According to RPA@r2SCAN, AuTa (P4/nmm, tetragonal) has a heat of formation of -0.07 eV per atom.